Simulation summary

compound  space group  method  Re ε_r at 633 nm wavelength  absorptive part ε_2 of the complex permittivity for 633 nm light
hexagonal Au7Cu2  P-62m, hexagonal  r²SCAN  -9.1  8.1
Ho2Ni3Si5  Ibam  r²SCAN  3.8  18
tetragonal GaZr4Ge  P4/mcc, tetragonal  r²SCAN  3.6  17
CsCl-type CdSc  -  r²SCAN  0.00  15
Y3RuCu  Pmmn  r²SCAN  -0.26  19
YPd2B  P6222  r²SCAN  2.5  17
tetragonal MnZn2AgS4  I-42m, tetragonal  r²SCAN  3.5  0.59
trigonal Zn3Co4Mn2  P-3m1, trigonal  r²SCAN  0.92  15
tetragonal Ce2Sb  I4/mmm, tetragonal  r2SCAN+rVV10  2.9  13
orthorhombic Ga3In2Mg8  Cmmm, orthorhombic  r²SCAN  -11  29
hexagonal Zn3Au2RhY3  P-62m, hexagonal  r²SCAN  -7.2  12
tetragonal AlTa2Ti  P4/mmm, tetragonal  r²SCAN  -2.8  29